Simulation summary

According to HSE, the (100) surface of Na3AlH6 (Fm-3m) (ending in H over 2 Na, from the bulk band edges) has an electron affinity of 1.52 eV.